The reaction [C4H8O]H* + HfCl4 → [C4H8O]HfCl3* + HCl at a full inhibitor layer of butanal (bound by butanal + H* → C4H9O*; 3.0 per nm²), less one molecule per cell, on hydroxylated monoclinic ZrO2(-111) facet bearing 4.5 bridging OH groups per square nanometer (simulation cell cross-section 1.33 nm²) was studied in rev-vdW-DF2//r2SCAN+rVV10 (remark: not checked against measurements), where its E(separated products) − E(separated reactants) equals -0.38 eV.

Within transition-state theory on ωB97M-V//r2SCAN+rVV10, the reaction acetone → C3H6O* (in which the surface's O-Si bond parts) on amorphous SiO2 with 4.1 OH per nm² (1.45 nm² cell, gas at 10 Pa) (remark: r2SCAN+rVV10 missed its lab check on sticking probabilities; one patch of a glass that a learned potential made; the slab has a lower form; with estimated vibrations) is found to have a base-10 logarithm of the per-site net rate in s⁻¹ at 150 °C, assuming no competing reactions of -13.8, a base-10 logarithm of the per-site net rate in s⁻¹ at 250 °C, assuming no competing reactions of -11.5, a base-10 logarithm of the per-site net rate in s⁻¹ at 350 °C, assuming no competing reactions of -10.0 and a base-10 logarithm of the per-site net rate in s⁻¹ at 450 °C, assuming no competing reactions of -8.8.